First-principles data

one-shot HSE06 on r2SCAN+rVV10 orbitals and geometries run on polar o-phase (Pca21) ZrO2 (001) film with 6 layers of metal ions and vacuum on both sides, polar axis c, with 2 × (O replaced by 2 F) on each face per 27 Å² cell, faces named by its polarization as cut (remark: not checked against measurements) finished: energy of the parent bulk crystal relative to the bulk monoclinic (P21/c) phase = 62.4 meV per cation
r2SCAN on r2SCAN+rVV10 geometries run on isolated slab with 3 metal-atom layers built from bulk P42/nmc HfO2 in the (112) orientation, indexed on a 3.6 × 3.6 × 5.2 Å cell, bare, held to its symmetry (remark: not checked against measurements) finished: energy of the parent bulk crystal relative to the bulk monoclinic (P21/c) phase = 147.5 meV per cation
HSE06 on r2SCAN+rVV10 geometries run on polar o-phase (Pca21) Hf0.5Zr0.5O2 (001) film with 6 layers of metal ions and vacuum on both sides, polar axis c, Hf and Zr in alternate planes, with 2 × (O replaced by 2 F) on each face per 26 Å² cell, faces named by its polarization as cut (remark: not checked against measurements) finished: energy of the parent bulk crystal relative to the bulk monoclinic (P21/c) phase = 67.1 meV per cation